Computed values

When VLi2S2 (P-3m1, trigonal) is calculated with r2SCAN+rVV10, the density is 2.82 g/cm³, the energy above competing phases is 79 meV/atom and the cohesive energy is 4.23 eV/atom. When BaFeSb2 (I4/mmm) is calculated with r2SCAN, the density is 6.12 g/cm³, the cohesive energy is 3.53 eV/atom and the states at Fermi level is 0.083 per eV per atom. We ran r2SCAN on W4Nb9NaS2 (P4/mmm, tetragonal) and found that its density is 10.02 g/cm³, its energy above competing phases is 74 meV/atom, its cohesive energy is 6.36 eV/atom and its states at Fermi level is 0.72 per eV per atom. We ran r2SCAN on In3LuO6 (Ia-3, cubic) and found that its density is 7.64 g/cm³, its energy above competing phases is 34 meV/atom and its cohesive energy is 5.15 eV/atom. When MgSrSi2O6 (C2/c, monoclinic) is calculated with r2SCAN, the density is 3.81 g/cm³, the energy above competing phases is -8 meV/atom and the cohesive energy is 6.15 eV/atom. We ran r2SCAN+rVV10 on Ga2Zn2LiNaSi6S6 (C2/m, monoclinic) and found that its density is 2.97 g/cm³, its energy above competing phases is 46 meV/atom and its cohesive energy is 3.99 eV/atom. When Ni23RuO24 (P-3m1) is calculated with r2SCAN+U, the density is 6.89 g/cm³ and the energy above competing phases is 46 meV/atom. When HfBi12O20 (I23, cubic) is calculated with r2SCAN, the density is 9.24 g/cm³, the energy above competing phases is 24 meV/atom and the cohesive energy is 4.23 eV/atom. We ran r2SCAN on Mg5SeS4 (R3m, rhombohedral) and found that its density is 2.99 g/cm³, its energy above competing phases is 33 meV/atom and its cohesive energy is 3.89 eV/atom. We ran r2SCAN on CoTi2Ta2NbO12 (Cmm2) and found that its density is 6.61 g/cm³ and its cohesive energy is 6.83 eV/atom. We ran optB86b-vdW on PbBi2O4 (P-4) and found that its density is 8.96 g/cm³. When InAlTeO6 (P312) is calculated with r2SCAN+rVV10, the density is 6.15 g/cm³, the energy above competing phases is 14 meV/atom and the cohesive energy is 4.92 eV/atom.